Ag<sub>4</sub>Se<sub>3</sub> (space group R-3m, #166); PBEsol; atomic volume: 20 Å^3/atom